K2HOBr [P21/m] was studied in SG4, where its cell volume per atom equals 23.0 Å³/atom.
Y5NiTe4 [I4/m] was studied in MACE-MPA-0 (machine-learned potential), where its cell volume per atom equals 28.4 Å³/atom.
CaIrSn [P-62m, #189] was studied in MACE-MPA-0 (machine-learned potential), where its cell volume per atom equals 21.8 Å³/atom.
ordered Cs0.75K0.25Au [Im-3m, #229] was studied in GGA-PBEsol, where its cell volume per atom equals 34.7 Å³/atom.
Heusler Pd2SnZr was studied in mBEEF, where its cell volume per atom equals 17.6 Å³/atom.
Within HSE, Pb3Se2Te [P2/m, #10] is found to have a cell volume per atom of 31.1 Å³/atom.
BCuSTe [I2_12_12_1, #24] was studied in HSE03+SOC, where its cell volume per atom equals 17.7 Å³/atom.
Within r²SCAN, In2SbSe [P4/mmm, #123] is found to have a cell volume per atom of 26.5 Å³/atom.
Within rVV10, Hf2Se6V [P-31m, #162] is found to have a cell volume per atom of 24.1 Å³/atom.
Within r²SCAN+D3(BJ)+SOC, RhAuCuZn [F-43m] is found to have a cell volume per atom of 13.5 Å³/atom.
antiperovskite Sr3SnO [Pm-3m] was studied in LDA, where its cell volume per atom equals 25.4 Å³/atom.
Within GGA-PBEsol, ScAgF4 [P21/c] is found to have a cell volume per atom of 14.4 Å³/atom.
Within EAM (force field), Cu5Mo [R32, #155] is found to have a cell volume per atom of 12.8 Å³/atom.
Cd2CsO8Ti2Tl3 [P-4, #81] was studied in HSE, where its cell volume per atom equals 19.0 Å³/atom.
Pt3Sc4Sn [Pmm2, #25] was studied in TM, where its cell volume per atom equals 19.3 Å³/atom.
AsBiS3 [Pnma, #62] was studied in PET-OMat-S (machine-learned potential), where its cell volume per atom equals 25.3 Å³/atom.